compound & symmetry & system & functional & remark & binding energy (positive for attraction) [eV] \\
\hline
Cu & Fm-3m & Mg_Cu-N_i pair, 2.00 Å pair in a 108-site cell, 4 host atoms common to both first shells, N–Cu coordination number 5 & RPBE on rescaled r2SCAN geometries & not checked against measurements & 0.367 \\